First-principles data

formula, symmetry, system, theory, result
tetragonal Mg2 S5 Zn3, I-4m2, -, DFT-PBEsol, static dielectric constant ε_0 8.1
trigonal Ca1 I6 Rb1 Sb1, P312, -, PET-OMAD-S (machine-learned potential), compression modulus 9 GPa
rhombohedral Al1 As1 In3 P3, R3m, -, DFT-PBEsol, average volume per atom 24.7 Å³/atom
cubic Cd1 H6 Ir1 Na1, F-43m, under an applied pressure of 2.5 GPa, DFT-PBEsol, lowest ω_opt(Γ) (< 0 if imaginary) 81.18 cm^-1